compound; symmetry; case; functional; remark; result
orthorhombic ZnAgPS4; Pna2_1; interstitial Ag (Ag_i); r²SCAN with HSE06 band edges; -; "(−/3−) transition level above the valence band 3.31 eV; (−/3−) transition level below the conduction band 0.09 eV"
orthorhombic copper indium hafnium sulfide CuInHfS4; Imma; Hf-on-In antisite defect (Hf_In); r²SCAN with HSE06 band edges; further charges may be stable; "(+/0) donor level above the valence band 1.29 eV; (+/0) donor level below the conduction band 0.01 eV"